We ran PET-OMAD-S (machine-learned potential) on hexagonal ordered Hf₀.₅Zr₀.₅N (#187) (uniaxially strained by +1% along [11̄00]) and found that its strain energy is 1.352 meV atom⁻¹ and its uniaxial stress (tension positive) is 3.692 GPa.
When GaAlBN3 (P3m1) is calculated with r²SCAN, the unit-cell parameter a is 2.969 Å, the unit cell dimension c is 7.288 Å, the mass density is 4.465 g/cm3 and the mean nearest-neighbour distance is 1.732 Å.
When monoclinic CoNiGeSi (#4) is calculated with GGA-PBE, the unit-cell parameter a is 4.561 Å, the b is 4.585 Å, the unit cell dimension c is 4.582 Å, the mass density is 7.569 g/cm3, the mean nearest-neighbour distance is 2.352 Å and the interaxial angle β in the conventional cell is 90.92 deg.
We ran PET-OMat-S (machine-learned potential) on monoclinic indium pyrosilicate (#12) ((100) in-plane biaxial strain of +3%, no out-of-plane cell relaxation) and found that its strain energy is 21.76 meV atom⁻¹ and its avg. in-plane stress (+ = tension) is 8.763 GPa.
When monoclinic ordered GeS₀.₁₂₅Se₀.₈₇₅ (#8) ((001) plane strained biaxially by +2.4%) is calculated with HSE06@PBE, the computed band gap is 1.51 eV.
When WSSe (R3m) is calculated with LDA, the bulk elastic modulus is 66 GPa.
When ScAlN2 (P4/mmm) is calculated with LDA, the computed lowest direct band-gap energy E_dir is 0.497 eV.
When rock-salt VC (Fm-3m) is calculated with GGA-PBE, the bulk elastic modulus is 307 GPa.
When cubic tetranickel nitride is calculated with HSEsol, the computed band gap is 0.00 eV.
When monoclinic ordered PtGe₀.₅Si₀.₅ (#4) is calculated with PET-OMat-S (machine-learned potential) (remark: without LO-TO splitting), the maximum zone-center phonon frequency (no LO-TO splitting) is 358 1/cm.
When cubic aluminium nitride (#216) ((110) plane strained biaxially by -0.8%) is calculated with GGA-PBE, the strain energy is 1.977 meV atom⁻¹ and the avg. in-plane stress (+ = tension) is -3.617 GPa.
We ran vdW-DF-C09 on SrAl2ZrO6 (R32) and found that its computed band gap is 3.45 eV.